Computed values

compound  system  theory  remark  result
bilayer of MoSSe (Se-Mo-S from the bottom) on WSe2 midway between AbA BaB and AbA CbC stacking  stacking notation starts at the bottom, capitals mark anions, common in-plane lattice imposed on the layers  HSE06-D3(BJ) on r2SCAN+rVV10 geometries  not checked against measurements; sensitive to the layer spacing, which this method didn't relax  stacking energy relative to AbA BaB 41.09 meV per unit cell
bilayer of WSSe (S-W-Se from the bottom) on MoSSe (S-Mo-Se from the bottom) midway between AbA BaB and AbA CbC stacking  stacking notation starts at the bottom, capitals mark anions, common in-plane lattice imposed on the layers  rev-vdW-DF2  not checked against measurements; sensitive to the choice of valence shells  stacking energy relative to AbA BaB 23.23 meV per unit cell; vdW gap d_vdW (atomic plane to atomic plane) 3.250 Å